First-principles data

formula	system	functional	remark	result
Al(CH₃)₂Cl* → Al(CH₃)₂* + Cl* on Al/Ni-terminated NiAl(110) with 7.5 Cl/nm² preadsorbed	in-plane cell area 0.94 nm²	harmonic transition-state theory on optB88-vdW//rev-vdW-DF2	the same calculation in rev-vdW-DF2 missed its lab check on clean surfaces' barriers; no saddle was found on the path; may be too fast, as any rise to the separated fragments isn't counted	log10(sr) at 300 °C, with sr the reactive sticking coefficient without blocking by the layer -11.3
the gas-phase dissociative ionization e⁻ + NbCl5(PH3) → NbCl4(PH3) + Cl⁺ + 2 e⁻	-	CCSD(T)//ωB97X-D3(BJ)	not checked against measurements	reaction threshold energy from thermochemistry at 0 K 15.82 eV
clean (010) face of beta-Ga₂O₃	etch step SOCl2(g) → Cl (on 2 Ga) + SOCl (on 1 Ga and 1 O) (SOCl2 breaking its S-Cl bond), simulation cell of 1.37 nm²	rev-vdW-DF2//r2SCAN+rVV10	not checked against measurements; the surface is metastable, as it has a lower form	reactant adsorption energy (negative if bound) -1.16 eV; energy of reaction (infinitely separated reactants to product) -2.66 eV
bare α-MoO3(010)	ligand transfer O* + GeF4 → O-GeF3* + F*, which hands F to a top Mo atom (originally bonded to 6 O), 1.29 nm² cell	transition-state theory on r2SCAN+rVV10	not checked against measurements; the slab may be too thin	log10 of the pseudo-first-order rate constant in s⁻¹ per free site, from the gas at 1 Torr and 150 °C -3.9; log10 of the pseudo-first-order rate constant in s⁻¹ per free site, from the gas at 1 Torr and 250 °C -3.0; log10 of the pseudo-first-order rate constant in s⁻¹ per free site, from the gas at 1 Torr and 350 °C -2.4; log10 of the rate constant (s⁻¹) from the adsorbed state at 150 °C 2.9; log10 of the rate constant (s⁻¹) from the adsorbed state at 250 °C 4.6; log10 of the rate constant (s⁻¹) from the adsorbed state at 350 °C 5.7
GaAs (F-43m) with Ca on 6.25% of the Ga sites (1.4×10²¹ cm⁻³)	periodic array of neutral dopants, at the undoped r2SCAN lattice, no spin-orbit coupling	r²SCAN	the same calculation in HSE06 missed its lab check; the mass is rough, as the band is strongly mixed	hole optical mass 0.702 m_0; ħω_p 1.64 eV
monoclinic HfO₂(001) hydroxylated to 7.6 bridging OH nm⁻²	ordered monolayer of the silanetriol C10H7F17O3Si (O-H* + R-Si(OH)3 → O-Si(OH)2R* + H2O, R = 1H,1H,2H,2H-perfluorodecyl), coverage 2.53 molecules nm⁻², 2 per surface cell	optB88-vdW on rev-vdW-DF2 geometries	this kind of calculation missed its lab check; such changes were mostly too negative; the silanes aren't cross-linked	change in work function after coating, taken as the vacuum-level step with band bending neglected 0.42 eV
amorphous In-Ga-Zn oxide (In:Ga:Zn = 5:1:6)	O atom (bonded to 1 Ga and 2 Zn; 3.33 Å from the defect) at interstitial H (charge +1; as a hydroxyl; nearest metals In at 2.5 Å, In at 2.6 Å, In at 2.7 Å, Ga at 2.7 Å and Zn at 3.0 Å)	HSE06 on r2SCAN geometries	such values missed their lab check; a learned potential made the glass	¹⁷O quadrupole coupling C_Q (eQV_zz/h) 5.54 MHz
scission of a ring bond in cyclo[C(CH₃)(NCH₃)N(CH₃)Si]*, yielding SiC(CH₃)(NCH₃)₂*, on Co(0001)	-	r2SCAN+rVV10//rev-vdW-DF2	the same calculation in rev-vdW-DF2 missed its lab check; an earlier saddle may be higher; only an estimate, as no saddle converged	Ea from the adsorbed reactant 0.52 eV